We ran RPBE on the N_S–Nb_Mo pair in molybdenite (moly disulfide) (P6₃/mmc) (2H, expt. lattice constants, q = 0, Cs defect symmetry) and found that its interatomic distance d_N–Mo from the defect N, averaged over 2 adjacent Mo atoms is 1.998 Å.